Calculated properties

We ran HSE on V_O near the a-HfO2/a-In2O3 interface (6.5 Å deep in the a-In2O3 layer measured from interface 2, bonded to 4 In) (remark: one site in one model; a metastable level; the glass itself may hold the carrier; not converged with the cell's size; this method missed its lab check) and found that its defect level (+1/0) above E_V of a-In2O3 is 2.01 eV, its separation between the amorphous In2O3 conduction-band edge and the +1/0 trap level, E_C − E_t is 0.03 eV, its defect level (+1/0) above E_V of a-HfO2 is 2.11 eV and its separation between the amorphous HfO2 conduction-band edge and the +1/0 trap level, E_C − E_t is 3.45 eV.